Calculated properties

compound	case	theory	remark	result
bare (101)-oriented anatase TiO₂ substrate	ordered monolayer of the sulfonic acid C18H38O3S (R-SO3H → RSO3* + H*, R = octadecyl, H* on a surface anion)	optB88-vdW on rev-vdW-DF2 geometries	not checked against measurements; a small difference, which magnifies errors	reaction energy per added molecule (on going from 2.58 to 3.45 per nm², negative if favourable) -3.6 eV; reaction energy per added molecule (on going from 3.45 to 5.17 per nm², negative if favourable) -3.2 eV
pristine m-HfO₂(001)	ordered monolayer of the phosphonic acid C12H11O3P (R-PO(OH)2 → RPO3H* + H*, R = biphenyl-4-yl, H* on a surface anion)	BEEF-vdW on rev-vdW-DF2 geometries	not checked against measurements; a small difference, which magnifies errors; at one density or more, includes a rearrangement of the surface; at one density or more, protons moved, so the layer isn't quite the equation's product	reaction energy per added molecule (on going from 2.53 to 3.79 per nm², negative if favourable) -2.5 eV